CsAgCuTaTe4 (Ama2)
functional: r2SCAN
formation energy from the elements: -0.58 eV/atom

NF₃ (No. 160), (02-21) face
functional: r²SCAN+rVV10
surface energy σ: 0.07 J/m2

CdZn₂As₂ (cadmium zinc arsenide) (No. 137)
functional: HSE06
theoretical energy gap: 0.77 eV

ZnMnSe₂ (zinc manganese selenide) (No. 122)
functional: HSE06
formation energy from the elements: -0.96 eV/atom

BeGa₂O₄ (beryllium gallium oxide) (No. 11)
functional: HSE06
theoretical energy gap: 4.68 eV

SrHg₃Ti₄O₁₂ (strontium mercury titanium oxide) (No. 148), (10-10) face
functional: r2SCAN
surface energy σ: 1.05 J/m2

Sr-Au-Sn compound SrAu₂Sn₂ (No. 129), (110) face
functional: r2SCAN
surface energy σ: 0.68 J/m2

Fe-Pt compound Fe₃Pt (No. 223)
functional: r2SCAN
density ρ: 11.42 g/cm³
decomposition energy (negative if stable): -2 meV atom⁻¹
E_coh per atom: 5.13 eV/atom
DOS at the Fermi level: 0.51 per eV per atom

In₃GaSe₄ (indium gallium selenide) (No. 156)
functional: r2SCAN
G: 12 GPa
elastic modulus: 29 GPa

chalcopyrite CdSiAs2 (I-42d)
functional: HSEsol
mean atomic volume: 23.3 Å^3/atom

TiCdAl₃₈Sb₄₀ (titanium cadmium aluminum antimonide) (No. 81)
functional: r²SCAN+rVV10
magnetic moment per atom: 0.00 Bohr magnetons per atom

Mg2HgZnSe4 (I-42m), (102) surface
functional: r²SCAN+rVV10
surface energy σ: 0.53 J/m2

CaNiCo₂O₆ (calcium nickel cobalt oxide) (No. 63), (001) face, no spin
functional: r²SCAN+rVV10
surface energy σ: 1.40 J/m2

CdHfF₆ (cadmium hafnium fluoride) (No. 225)
functional: HSE06
HSE06 Fermi surface complexity factor for electrons: 1
HSE06 conduction-band effective mass in the light-mass direction: 0.64 m0
largest principal electron effective mass (HSE06): 0.64 m0
minimum vertical separation between the two lowest conduction bands near the CBM (HSE06): 1.78 eV
assured electron Fermi-surface complexity factor N_v*K* at the HSE06 level: 1
assured HSE06 electron DOS effective mass: 0.62 m0

(NO)F·4HF (No. 9)
functional: r²SCAN+rVV10
bulk modulus B_0: 19 GPa

LaBiOSe₂ (No. 129)
functional: Boltzmann equation in r²SCAN+rVV10
relative coherence contribution to the lattice thermal conductivity at room temperature (BTE, r2SCAN): 7.41 %
anisotropy factor κ_lat(max)/κ_lat(min) at room temperature from the BTE with the r2SCAN meta-GGA: 6.00
lattice thermal conductivity along the least conductive direction at room temperature (BTE, r2SCAN): 0.64 W/m-K
mean phonon Γ/ω at room temperature (r2SCAN BTE): 3.73 %
average κ_L at room temperature (BTE, r2SCAN): 2.77 W/m-K
r²SCAN+rVV10 κ_l,avg at room temperature and grain size d = 50 nm: 2.2 W/m-K

Fe-Ga-Al compound Fe₇Ga₅Al₁₉ (No. 146), (10-11) face, no spin
functional: r2SCAN
surface energy σ: 1.50 J/m2

FeGeSi (No. 64), wavelength: 940, thickness: 600, diameter: 5, bias: 1.2, gap: own, bands: semilocal
functional: a photodiode's simulation (drift-diffusion, with r²SCAN's gap and AMSET on r²SCAN's bands)
photodiode f_3dB: 63.35 GHz
photodiode quantum efficiency (QE) at 940 nm: 100 %
bandwidth-efficiency product (BEP): 63.35 GHz
saturation photocurrent density: 21144.0 A/cm²

Bi₂GeTe₄ (No. 166), temperature: 600, bands: hse06, carriers: holes, doping: 19
functional: strained cells' stresses (r²SCAN+rVV10)
longitudinal modulus used as AMSET input: 62 GPa

La3SnO (Pm-3m)
functional: r²SCAN+rVV10
bulk modulus B_0: 78 GPa

Sc3NbBe4Si4 (P-3m1), (01-14) surface
functional: r2SCAN
work function φ: 4.29 eV

Sc₃BN (No. 166), spin-orbit: if heavy
functional: r²SCAN with the coupling to phonons
γ (r2SCAN, with SOC correction if any): 10.93 mJ/(mol K²)

Cu3Si (Pmmn)
functional: r²SCAN, at 300 K with vibrations
V(300 K) from r2SCAN with phonon contributions: 11.84 Å^3/atom

CdTa₂O₆ (cadmium tantalum oxide) (No. 31)
functional: r²SCANh
mean atomic volume: 12.7 Å^3/atom

La2RuN3 (Immm)
functional: r²SCAN+rVV10
magnetic moment per atom: 0.00 Bohr magnetons per atom

K₂BeSe₂ (potassium beryllium selenide) (No. 72)
functional: r²SCAN+rVV10
G: 14 GPa
elastic modulus: 36 GPa

Ga4N3 (C2/m)
functional: HSE06
magnetic moment per atom: 0.00 Bohr magnetons per atom

BaAc₂ZnTe₅ (barium actinium zinc telluride) (No. 140), temperature: 900, bands: hse06, carriers: electrons, doping: 19
functional: AMSET without the carriers' screening of phonons (r²SCAN's bands fitted to HSE06's, with spin-orbit coupling)
thermoelectric power from AMSET for 10¹⁹ electrons/cm³ at 900 K: -345 μV/K
AMSET-calculated power factor (PF) at 900 K, maximised over electron concentration: 2.5 μW/(cm K²)
n-type PF_max at 900 K (AMSET, best axis): 3.9 μW/(cm K²)
AMSET peak σS² along the most favourable axis divided by σS² along the least favourable axis at equal n-type doping and 900 K: 75.2
maximum figure of merit zT under electron doping at 900 K using an assumed lattice thermal conductivity: 0.20

LiTiCoSi (lithium titanium cobalt silicide) (No. 216), temperature: 900, bands: hse06, carriers: holes, doping: 19
functional: r²SCAN's bands fitted to HSE06's (with spin-orbit coupling)
bandgap of the input band structure (HSE06 with SOC): 1.96 eV

Be₂(BO₃)(OH)·H₂O (No. 1)
functional: r²SCAN+rVV10
theoretical energy gap: 6.07 eV

Re-Ir-Al compound Re₂IrAl₂ (No. 139), (105) face
functional: PBEsol
work function φ: 5.08 eV

Cd2TaN3 (Cmc21)
functional: r2SCAN
formation energy from the elements: -0.44 eV/atom